{"compound": "Ga7P3As3Sb", "space_group": "R3m", "system": "+2.4% uniaxial strain along [0001]", "method": "GFN1-xTB (tight binding)", "atomic volume [Å³ per atom]": 24.3}
{"compound": "Zn2Hg3CdS6", "space_group": "P3m1, #156", "method": "r²SCAN", "atomic volume [Å³ per atom]": 23.6}